Calculated properties

Within r²SCAN, SrAsO3 in C2/m, No. 12 (remark: doubtful) is found to have an effective mass of electrons of 0.27 m_0.
Within DFT-LDA, a neutral missing Mg atom (11-fold site) in BaMg6Zn4 in P-6m2, No. 187 (33-atom simulation cell) is found to have an electronic DOS in a window of about ±0.4 eV centered on the Fermi energy of 0.442 states/eV per atom.
An isolated sheet of YClBr2 in C2/m, No. 12 (5-layer) was studied in HISS, where its electron affinity χ equals 3.09 eV.
Sc3PtGa2Al3 in P-62m, No. 189 was studied in r²SCAN, where its electronic DOS in a window of about ±0.4 eV centered on the Fermi energy equals 0.254 states/eV per atom.
Within HSE, Mn substituting for Co in CoNiCuSi in F-43m, No. 216 (site fraction 1/8) (remark: doubtful) is found to have a total magnetization of the cell of 15.1 μ_B and a highest spin magnetic moment among all atomic sites of 3.650 μ_B.
The (100) surface of CuNb2O6 in P-1 (3.6 Å film) was studied in r²SCAN (remark: not the ground state), where its total magnetic moment per atom equals 0.11 μB per atom.
A neutral missing S atom (site 2 of 2) in Pb7S3Se4 in C2/m, No. 12 (42-atom simulation cell) was studied in HSE, where its mean radial displacement of the defect's first coordination shell (positive outward) equals -0.056 angstrom and its displacement d_max of the most displaced host atom equals 0.087 angstrom.
Sn substituting for Ga in a sheet of GaAlSe3 (1 in 6) was studied in GGA-PBEsol, where its electron affinity χ equals 5.36 eV.